(101̄0) K₂AgNiBr₆ surface (space group R3̄, #148), 4.2 Å film / LDA / IP 6.4 eV
NiAu6Cu5 (space group Immm), (001) surface, 17.9 Å film / r²SCAN / surface energy σ 1.3 J m⁻²
In₄NP₂As (space group Pm, #6), V_In[0] center (site 1 of 4), 32-atom cell / r²SCAN (remark: doubtful: the result may have an error that comes from the set-up or the analysis) / average outward movement of the atoms coordinating the defect site 0.403 Å
(010) KCl₂ surface (space group C2/m, #12), 8.6 Å film / HSE06 / CBM depth below vacuum 3.2 eV
SrMg₅ (space group P6/mmm, #191) / r²SCAN / DOS within ~0.4 eV of EF 0.549 states/eV per atom
Li2PdTeO6 (space group R3), neutral Te interstitial, 40-atom cell, from the pure elements / HSE06 (remark: doubtful: it includes the strain energy of another functional's geometry) / formation energy 1.4 eV
(112̄0) SrZrPI surface (space group R3m, #160), 6.1 Å film / r²SCAN / E_vac − EF 2.4 eV
titanium aluminide (space group I4₁/amd, #141), V_Ti[0] center, 36-atom cell / r²SCAN / DOS within ~0.4 eV of EF 0.751 states/eV per atom
TaReSi (space group P31m, #157) / HSE06 / DOS within ~0.4 eV of EF 0.465 states/eV per atom
KHgTlTe (space group F4̄3m, #216) / TASK / calculated direct band gap 2.232 eV
HfZr2NbZn8 (space group Cm) / r2SCAN+rVV10 / DOS within ~0.4 eV of EF 0.856 states/eV per atom
Pd₆Sn₂Si, (10-10) film, about 12 Å thick (on the ordered crystal's own axes) / HISS+SOC / DOS within ~0.2 eV of EF 0.233 states/eV per atom
(110) MoRuAl surface (space group I4mm, #107), 4.2 Å film / r²SCAN / average nearest-neighbour interatomic distance 2.476 Å / z_max − z_min of the slab's atomic positions 2.395 Å / shortest nearest-neighbor distance 2.456 Å
(110) LaPt₂SnP surface (space group P4/nmm, #129), 8.9 Å film / GGA-PBEsol / E_vac − EF 4.1 eV
La₃NbO₇ (space group Cmcm, #63), V_Nb[0] center, 44-atom cell / r²SCAN / calculated largest gap near EF 2.380 eV / calculated energy of the lowest unoccupied state relative to the highest occupied state 0.000 eV [observed: undoped La3NbO7 (phase not stated): band gap 3.9 eV (powder)]
(100) Sr₂Ga₃ surface (space group Fdd2, #43), 13.0 Å film / GGA-PBEsol / E_vac − EF 2.6 eV
(100) Ag₂Cu₃ surface (space group P4/mmm, #123), 9.7 Å film / LDA / DOS within ~0.2 eV of EF 0.328 states/eV per atom
RuNi₄Si₁₀ (space group R3̄m, #166) / GGA-PBEsol / DOS within ~0.4 eV of EF 0.274 states/eV per atom
(100) ZrRh₂ surface (space group Pnma, #62), 11.1 Å film / HSEsol / DOS within ~0.2 eV of EF 0.541 states/eV per atom
(001) MgHf₂O₅ surface (space group Cmcm, #63), 10.4 Å film / GGA-PBEsol / CBM depth below vacuum 1.9 eV
YZnRhGe₂ (space group I4̄m2, #119) / GGA-PBEsol / DOS within ~0.4 eV of EF 0.425 states/eV per atom
ordered Sn₀.₅Si₁.₅GeC (space group Pm, #6) / HSE06 (remark: doubtful: it includes the strain energy of another functional's geometry) / enthalpy of mixing ΔH_mix from the Pmm2 end members SnSi₅C₂ and SnGe₅C₂ 30.38 meV per atom
Sc₄IrCo₂ (space group R3̄m, #166), Zn_Co center, 1 in 8 / LDA / DOS within ~0.4 eV of EF 0.598 states/eV per atom
(100) Mn₃Ga₂Al₂ surface (space group C2/m, #12), 4.0 Å film / r²SCAN / DOS within ~0.2 eV of EF 0.566 states/eV per atom / spin polarisation of the electronic states near the Fermi level -25.77 % / maximum site-projected spin moment 3.769 μ_B
WAs2 (space group Cmc21) / MS-B86bl (remark: doubtful: it includes the strain energy of another functional's geometry) / ΔEf 0.0 eV atom⁻¹
(110) Li₂CaBr₄ surface (space group C2/m, #12), 8.1 Å film / rMGGAC / CBM depth below vacuum 1.7 eV
Rb2CuTaSe4 (space group Fddd), (010) surface, 10.4 Å film / r²SCAN / IP 4.5 eV
ordered In₀.₄Ga₀.₄Al₀.₂Sb (space group I4̄m2, #119), Zn_Ga center, 1 in 6 / HSE06 (remark: doubtful: it includes the strain energy of another functional's geometry) / substitution energy 0.7 eV
RhAg₈ (space group I4/mmm, #139) / r²SCAN / cell volume per atom 17 Å3/atom
ZnTa₂N₄ (space group Fd3̄m, #227) / r²SCAN / reciprocal of the direction-averaged inverse hole effective mass 0.328 m_0
SrNiGeN (space group P4/nmm) / PET-OMat-S (machine-learned potential) / ΔEf -0.6 eV atom⁻¹
(101) Ba₂Zn surface (space group I4/mcm, #140), 11.0 Å film / SevenNet-l3i5 (machine-learned potential) / surface energy σ 0.2 J m⁻²